With PBEsol, we obtain for the band of the As-H stretch of AsH2 bonded to Si (the higher in wavenumber of 2 such; one mode per cell) at the reacting site after the step AsH3(g) → AsH2* + H* (at the two atoms of one dimer (bare Si and bare Sn)) on clean Si(001)-2×1 (2.4 nm² cell) (remark: not checked against measurements; the product may have lower forms; rough, from few k-points) a sum of the two in-plane components of the infrared intensity per cell of 47 km/mol.
Calculations on the band of the bend of OH bonded to Ru and Si (one mode per cell) at the reacting site before the step O-Ru(C5H5)* + H2O + H2O → O-Ru(OH)* + CpH + H2O (earlier: RuCp2 binds at O-H and loses Cp as CpH) on alpha-cristobalite SiO₂ (101) surface carrying 4.9 × 10¹⁴ single silanols/cm² (1.6 nm² cell) with r²SCAN+rVV10 (remark: not checked against measurements) yield an IR intensity per cell with the field normal to the surface of 6.4 km/mol.
With PBEsol, we obtain for the band of the umbrella of CH3 bonded to three Mo (mixed with the antisymmetric deformation of CH3 bonded to three Mo; one mode per cell) at the reacting site before the step Me* → CH2* + H* (earlier: Me is adsorbed alone) on bare Mo(110) (1.1 nm² cell) (remark: not checked against measurements) an IR intensity per cell with the field normal to the surface of 6.1 km/mol.
Calculations on the band of the bend of CH bonded to two C and Ru (mixed with the skeletal bend at CH bonded to two C and Ru; the 4th highest in wavenumber of 5 such; 11 modes per cell) at the reacting site after the step RuCp2 → C10H9Ru* + H* (RuCp2 dissociates at a C-H bond of a ring) on Ru(0001), with a quarter layer of O in hcp hollows (2×2) (1.0 nm² cell) with rev-vdW-DF2 (remark: not checked against measurements; the product may have lower forms) yield an IR intensity per cell with the field normal to the surface of 6.8 km/mol.
Calculations on the band of the bend of OH bonded to Ga and In (the higher in wavenumber of 2 such; one mode per cell) at the reacting site before the step O-H* + Si(OEt)4 → O-Si(OEt)3* + EtOH on a-InGaZnO₄ (6.9 OH/nm²) (1.2 nm² cell) with PBEsol (remark: not checked against measurements; one small patch, and a learned potential made the glass) yield an IR intensity per cell with the field normal to the surface of 6.8 km/mol.